At the r²SCAN level, Sc3AuO6 (P-1) (at 300 kelvin) shows a cubic forces at classical thermal displacements percent of harmonic of 15, a four phonon percent of heat carrying phonons scattering of 5 and a tunnelling percent of conductivity of 6.
At the r²SCAN level, CaF2-type NiSi2 (at 300 kelvin) shows a cubic forces at classical thermal displacements percent of harmonic of 16, a four phonon percent of heat carrying phonons scattering of 6 and a tunnelling percent of conductivity of 1.
At the r²SCAN level, Ba2GeO4 (P21/c) (at 300 kelvin) shows a cubic forces at classical thermal displacements percent of harmonic of 17, a four phonon percent of heat carrying phonons scattering of 22 and a tunnelling percent of conductivity of 39.
At the r²SCAN level, Zr3N4 (Pnma) (at 600 kelvin) shows a cubic forces at classical thermal displacements percent of harmonic of 18, a four phonon percent of heat carrying phonons scattering of 13 and a tunnelling percent of conductivity of 31.